DFT-PBEsol predicts that tetragonal In4SnSb2Se in I-42m has a lowest zone-center optical phonon frequency (negative if imaginary) of 37.04 1/cm.
CAM-B3LYP predicts that Mg6TiO8 in Fm-3m (-1% uniaxial strain along [001]) has a lowest zone-center optical phonon frequency (negative if imaginary) of 189.0 1/cm.
DFT-PBEsol gives hexagonal Mg2PtAl in P63/mmc a lowest zone-center optical phonon frequency (negative if imaginary) of 72.57 1/cm.
DFT-HSE06 predicts that Ir3Rh3Al2 in Pmmm has a lowest zone-center optical phonon frequency (negative if imaginary) of 71.70 1/cm.
PET-OMat-S (machine-learned potential) gives cubic Ti3Cr5 in Im-3m a lowest zone-center optical phonon frequency (negative if imaginary) of 127.3 1/cm.
SevenNet-0 (machine-learned potential) predicts that hexagonal V4SnC2Se in P-6m2 has a lowest zone-center optical phonon frequency (negative if imaginary) of 53.07 1/cm.
PET-MAD-S 1.6 (machine-learned potential) gives tetragonal Ag5F4I in I4/m a lowest zone-center optical phonon frequency (negative if imaginary) of -36.98 1/cm.
MACE-MPA-0 (machine-learned potential) gives tetragonal Gd2Au2In in P4/mbm a lowest zone-center optical phonon frequency (negative if imaginary) of 49.72 1/cm.
SevenNet-l3i5 (machine-learned potential) predicts that Mn6NiAs2 in P-62m has a lowest zone-center optical phonon frequency (negative if imaginary) of 89.81 1/cm.
rVV10 predicts that TiVNb2S8 in P-3m1 has a lowest zone-center optical phonon frequency (negative if imaginary) of -49.36 1/cm.
PET-OMAD-S (machine-learned potential) predicts that rhombohedral NbVRu3Sn2 in R3m has a lowest zone-center optical phonon frequency (negative if imaginary) of 109.6 1/cm.
PET-OMat-S (machine-learned potential) predicts that monoclinic TaCuTe2 in P21/m has a lowest zone-center optical phonon frequency (negative if imaginary) of 65.96 1/cm.
PET-MAD-S 1.6 (machine-learned potential) gives orthorhombic Ti3MoAl2 in Cmmm a lowest zone-center optical phonon frequency (negative if imaginary) of 84.88 1/cm.
rev-vdW-DF2 predicts that orthorhombic Ti2N2BrI in Pmm2 has a lowest zone-center optical phonon frequency (negative if imaginary) of 58.34 1/cm.
r²SCAN+D3(BJ) gives monoclinic C26H10F4S4 in P21/c (under 1.5 GPa pressure) a lowest zone-center optical phonon frequency (negative if imaginary) of 24.41 1/cm.
SevenNet-l3i5 (machine-learned potential) predicts that monoclinic Pb3Be2S5 in C2/m has a lowest zone-center optical phonon frequency (negative if imaginary) of -199.5 1/cm.